DFT results

1. (0001) face of beta-Si<sub>3</sub>N<sub>4</sub> carrying 6.0 NH<sub>2</sub> and 6.0 NH groups per square nanometer, etch step (*N)SiF3 + SF4(g) → *N(SF3) + SiF4(g) (SF4 breaking the last Si-N back bond; once the site has reacted with 2 HF; the site also has a dative bond), simulation cell of 1.50 nm²: rev-vdW-DF2//r2SCAN+rVV10 (remark: r2SCAN+rVV10 missed its lab check on barriers; a higher saddle may lie on the way; other bonds change too; the reference surface relaxed to a lower form; the saddle covers only a later part of the step; the saddle covers only part of the step) reverse barrier (from an intermediate) 1.09 eV
2. hydroxylated α-cristobalite SiO<sub>2</sub>(101) surface with a single-silanol density of 4.9 OH/nm², etch step (*NH)3SiF + HF(g) + HF(g) → (*NH)2SiF2 + *NH2 + HF(g) (HF breaking the Si-N back bond, with a second HF as the proton's relay; NH in place of three of the site's O neighbours), surface area of 1.63 nm² per cell: r2SCAN+rVV10 (remark: this method missed its lab check on barriers; a higher saddle may lie on the way; the saddle covers only a later part of the step; the saddle covers only part of the step) reverse barrier (from the adsorbed products) 0.38 eV
3. F-Si(100) surface (2×1, 1 F on each dimer atom), etch step (*Si)2SiF2 + Cl2(g) → (*Si)SiClF2 + *SiCl (Cl2 breaking the Si-Si back bond; once the site has reacted with 1 F2), simulation cell of 1.18 nm²: r2SCAN+rVV10 (remark: this method missed its lab check on barriers; a lower path may exist; for an etchant aimed at that atom, though a free one may go elsewhere; the molecule's second half may instead land elsewhere or escape) reverse barrier 2.92 eV
4. regular O atom near the interface of SiO2 on Si0.5Ge0.5(001) strained to Si, 0.5 Å into the amorphous SiO2 from interface 1, total charge +1, reaction: H in a bond of the channel → H on the interface's O: r²SCAN (remark: one path at one site in one model; not checked against measurements) reverse barrier 1.24 eV
5. a regular As-As bond near the interface of Al2O3 on As-terminated GaAs(001), 1.5 Å into the GaAs from interface 2, the lower As-terminated (001) face of GaAs against Al2O3, total charge +1, reaction: among the atoms of As-H-As, a step that breaks As-H, As-As and O-Al and forms As-As, As-Al and O-H: r²SCAN (remark: one path at one site in one model; a more direct path may be much lower; an end point may not be fully relaxed; more than one step, with one saddle converged; the products have a lower arrangement; not checked against measurements) reverse barrier 0.41 eV
6. N3≡Ga• dangling bond near the SiO<sub>2</sub>/Al<sub>0.25</sub>Ga<sub>0.75</sub>N polar-face interfaces, 0.6 Å into the Al0.25Ga0.75N from interface 1, the metal face, (0001), of Al0.25Ga0.75N against SiO2, total charge 0, reaction: Ga• + H2O → Ga-OH + H: r²SCAN (remark: one path at one site in one model; the released atom ends up bonded, not free; more than one step, with one saddle converged; the products have a lower arrangement; not checked against measurements) reverse barrier 0.03 eV
7. ordinary near-interface O atom in the SiO<sub>2</sub>/Si(110) system, 0.7 Å into the amorphous SiO2 from interface 1, total charge +1, reaction: H in a bond of the channel → H on the interface's O: HSE (remark: one path at one site in one model; not checked against measurements) reverse barrier 1.48 eV
8. Br-Ge(100) surface (2×1, 1 Br on each dimer atom), etch step (*Ge)GeBr3 → *GeBr + GeBr2(g) (GeBr2 leaving; once the site has reacted with 2 Br2), simulation cell of 1.28 nm²: HSE06-D3(BJ)//r2SCAN+rVV10 (remark: r2SCAN+rVV10 missed its lab check on barriers; a state is metallic, and so sensitive to the k-mesh; includes the strain of a crowded layer; may include the relief of strain in an etched pit; other bonds change too; the group first parts from its back bond; the path was followed in a higher electronic state) reverse barrier (from an intermediate) 1.05 eV
9. threefold-coordinated Si with back bonds to one Ge, one O and one Si near the interface of HfO<sub>2</sub>/SiO<sub>2</sub> on Si-strained Si<sub>0.75</sub>Ge<sub>0.25</sub>(001), 0.6 Å into the Si0.75Ge0.25 from interface 1, the upper (001) face of Si0.75Ge0.25 against SiO2, total charge 0, reaction: Si• + H2O → Si-OH + H: r2SCAN+rVV10 (remark: one path at one site in one model; the released atom ends up bonded, not free; an end point may not be fully relaxed; the products have a lower arrangement; not checked against measurements) reverse barrier 0.60 eV
10. aminated monoclinic HfO2(001), with 3.8 bridging NH2 and 3.8 bridging OH per nm², etch step *Hf + *OH + HF(g) + NH3(g) → *Hf-F + H2O(g) + NH3(g) (HF turning OH into H2O, with NH3 as the proton's relay), 1.06 nm² cell: ωB97M-V//r2SCAN+rVV10 (remark: not checked against measurements; other bonds change too; the barrier may be largely the molecule's release from another site; the path doesn't form the gaseous product; the surface is metastable, as it has a lower form) reverse barrier (from the adsorbed products) 0.79 eV
11. an O vacancy near the interface of amorphous Hf0.5Zr0.5O2 on amorphous SiO2, 1.2 Å into the amorphous Hf0.5Zr0.5O2 from interface 1, total charge 0, reaction: the O vacancy + H2 → 2 H on its cations: r2SCAN+rVV10 (remark: one path at one site in one model; the H2 is bound to the site; not checked against measurements) reverse barrier 1.87 eV
12. a regular Hf-O bond near the interface of amorphous HfO2 on monolayer MoS2, 2.1 Å into the amorphous HfO2 from interface 1, total charge 0, reaction: Hf-O + HF → Hf-F + H-O: HSE06+D3(BJ) (remark: one path at one site in one model; a doubtful saddle; no saddle lies above both ends; not checked against measurements) reverse barrier 1.31 eV